First-principles data

FeMoSi2 (space group P21), +4.5% [010]/[100] shear strain
functional: GGA-PBE
density of states N(E) averaged over approximately EF ± 0.2 eV: 0.759 states/eV per atom
spin polarization near EF: -0.50 %
maximum local spin moment: 0.655 μ_B

LaFe2TiO6 (space group P3m1)
functional: GGA-PBE
density of states N(E) averaged over approximately EF ± 0.2 eV: 0.217 states/eV per atom
spin polarization near EF: -99.98 %
maximum local spin moment: 3.794 μ_B

Sc4Al3Ru (space group Im-3m)
functional: optB86b-vdW
density of states N(E) averaged over approximately EF ± 0.2 eV: 0.608 states/eV per atom
arithmetic mean of the Voigt and Reuss shear moduli: 56.56 GPa
Young's modulus E in the Hill approximation: 142.2 GPa
C11: 131.8 GPa
C12: 80.45 GPa
C44: 95.25 GPa

AuInClBr (space group Amm2), at the lattice parameters of AgInClBr
functional: optB88-vdW
remark: doubtful
density of states N(E) averaged over approximately EF ± 0.2 eV: 0.258 states/eV per atom

Mg2MoN2Br (space group P-6m2)
functional: LDA
remark: doubtful
density of states N(E) averaged over approximately EF ± 0.2 eV: 0.376 states/eV per atom

InSb (space group P4/mmm)
functional: GGA-PBE
remark: doubtful
density of states N(E) averaged over approximately EF ± 0.2 eV: 0.543 states/eV per atom
mean Fermi speed: 10.45 10⁵ m/s

LiZn (space group P4/mmm)
functional: MS2
density of states N(E) averaged over approximately EF ± 0.2 eV: 0.297 states/eV per atom
mean Fermi speed: 10.92 10⁵ m/s

TiFePt2Ni4 (space group Pmmm)
functional: LDA
density of states N(E) averaged over approximately EF ± 0.2 eV: 0.684 states/eV per atom
spin polarization near EF: -31.69 %
maximum local spin moment: 2.950 μ_B

SnGe (space group Fmmm), biaxially strained by +4.5% in the (001) plane
functional: GGA-PBEsol
density of states N(E) averaged over approximately EF ± 0.2 eV: 0.513 states/eV per atom
mean Fermi speed: 8.664 10⁵ m/s
strain energy Es: 23.58 meV per atom
half-trace of the in-plane stress tensor (compression negative): 2.515 GPa

WNb3Mo2C3 (space group P3m1)
functional: r²SCAN
density of states N(E) averaged over approximately EF ± 0.2 eV: 0.353 states/eV per atom

TaRu2 (space group Fd-3m)
functional: GGA-PBEsol
density of states N(E) averaged over approximately EF ± 0.2 eV: 1.174 states/eV per atom

AgIn (space group P-6m2), biaxially strained by +2% in the (11-20) plane
functional: r²SCAN+rVV10
density of states N(E) averaged over approximately EF ± 0.2 eV: 0.257 states/eV per atom
mean Fermi speed: 12.36 10⁵ m/s

VMoTe4, 2D sheet
functional: GGA-PBE
density of states N(E) averaged over approximately EF ± 0.2 eV: 0.474 states/eV per atom

ZnSnS2 (space group P4mm), 1 GPa
functional: LDA
remark: doubtful
density of states N(E) averaged over approximately EF ± 0.2 eV: 0.234 states/eV per atom

HfW2N3 (space group P-3m1)
functional: LDA
density of states N(E) averaged over approximately EF ± 0.2 eV: 0.391 states/eV per atom

epsilon-TiH2, biaxially strained by -1% in the (110) plane
functional: revPBE
density of states N(E) averaged over approximately EF ± 0.2 eV: 0.466 states/eV per atom
mean Fermi speed: 2.079 10⁵ m/s
strain energy Es: -0.313 meV per atom
half-trace of the in-plane stress tensor (compression negative): -0.567 GPa

InGaNAs (space group P3m1)
functional: r²SCAN
density of states N(E) averaged over approximately EF ± 0.2 eV: 0.092 states/eV per atom

rock-salt EuO
functional: LDA
remark: doubtful
density of states N(E) averaged over approximately EF ± 0.2 eV: 0.756 states/eV per atom
spin polarization near EF: 82.18 %

L21 Co2MnGa, +4.5% uniaxial strain parallel to [110]
functional: r²SCAN
density of states N(E) averaged over approximately EF ± 0.2 eV: 0.659 states/eV per atom
mean Fermi speed: 2.383 10⁵ m/s
spin polarization near EF: 13.26 %
maximum local spin moment: 3.031 μ_B
experiment: unstrained Co2MnGa (L21, Fm-3m): ordered moment 3 μB (for Mn)

CrC (space group P-6m2), at the lattice parameters of WC
functional: LDA
density of states N(E) averaged over approximately EF ± 0.2 eV: 0.418 states/eV per atom
mean Fermi speed: 2.913 10⁵ m/s
maximum local spin moment: 0.000 μ_B

fcc Ru
functional: optB88-vdW
density of states N(E) averaged over approximately EF ± 0.2 eV: 1.140 states/eV per atom
mean Fermi speed: 6.640 10⁵ m/s
arithmetic mean of the Voigt and Reuss shear moduli: 181.5 GPa
Young's modulus E in the Hill approximation: 454.1 GPa
C11: 462.4 GPa
C12: 225.3 GPa
experiment: Ru (P63/mmc): Young's modulus 410 GPa (polycrystal, as cast); Ru (hcp, P63/mmc): shear modulus 173 GPa (298 K, annealed)

W3Nb4 (space group R-3m), at the lattice parameters of W3Mo4
functional: r²SCAN
density of states N(E) averaged over approximately EF ± 0.2 eV: 0.863 states/eV per atom

PdSnSb2 (space group R3m), +2.25% shear strain between [11-20] and [1-100]
functional: GGA-PBE
density of states N(E) averaged over approximately EF ± 0.2 eV: 0.405 states/eV per atom
mean Fermi speed: 7.038 10⁵ m/s
strain energy Es: 0.494 meV per atom
stress in shear: 0.226 GPa

IrSn4 (space group Ccce)
functional: GGA-PBE
remark: doubtful
density of states N(E) averaged over approximately EF ± 0.2 eV: 0.407 states/eV per atom